Simulation summary

Compound	Space group	Functional	r2SCAN resistivity of a square wire of width 8 nm at room temperature [uOhm cm]
rhombohedral CaNa5O2	R-3m	DFT-r2SCAN	20.2
trigonal H2NSc2	P-3m1	DFT-r2SCAN	38.2
BaAuGe3	I4mm	DFT-r2SCAN	29.0
cubic Laves phase Al2Y	-	DFT-r2SCAN	51.9
hexagonal BaInSn	P-6m2	DFT-r2SCAN	86.1
hexagonal SiSrZn	P-6m2	DFT-r2SCAN	69.7
tetragonal LiSn	P4/mmm	DFT-r2SCAN	11.6
CoTe2	R-3m	DFT-r2SCAN	42.5
hexagonal Pd5Sr	P6/mmm	DFT-r2SCAN	23.4
trigonal As2TeY3	P-3m1	DFT-r2SCAN	42.0
orthorhombic GeIrLi4	Immm	DFT-r2SCAN	13.1
tetragonal Ag7Pd2Pr	P4/mmm	DFT-r2SCAN	17.8
RhAuBi2	P-3m1	DFT-r2SCAN	28.0
δ-AuSn	P63/mmc	DFT-r2SCAN	25.0
SrCaNi2P2	P-6m2	DFT-r2SCAN	19.5
tetragonal LaLi2Pd2	I4/mmm	DFT-r2SCAN	28.9
hexagonal AsCTa2	P63/mmc	DFT-r2SCAN	26.2
tetragonal CaMg2Pd2	I4/mmm	DFT-r2SCAN	12.9
ScMoB3	Cmcm	DFT-r2SCAN	37.9
orthorhombic Ca2CdPt2	Immm	DFT-r2SCAN	19.7
B20 GaPd	-	DFT-r2SCAN	37.1
orthorhombic In2Y	Cmmm	DFT-r2SCAN	35.9
NiAs-type IrSn	P63/mmc	DFT-r2SCAN	19.7
tetragonal LaPd3	I4/mmm	DFT-r2SCAN	42.5
Nb2N	Pnnm	DFT-r2SCAN	26.9
rhombohedral As3Sn4	R-3m	DFT-r2SCAN	37.2
tetragonal B2C2Th	P4/mbm	DFT-r2SCAN	30.6
TiAl3-type Pt3Ta	-	DFT-r2SCAN	21.7
orthorhombic AlCLu	Cmcm	DFT-r2SCAN	38.3
cubic Lu2PtZn	Fm-3m	DFT-r2SCAN	33.8
B2 GaNi	-	DFT-r2SCAN	21.6
Mg2Pd5Zn3	Pmmm	DFT-r2SCAN	11.5